Task: estimate the HSE result for Mg2Hg3Te5 (I-4m2, #119) (-0.8% equibiaxial strain in (001)).
Answer: relative change in the (001) interplanar spacing 1.048 %

Task: estimate the r²SCAN result for Ti4CoCu3 (I4mm) (+0.8% biaxial strain in the (001) plane).
Answer: relative change in the (001) interplanar spacing -1.035 %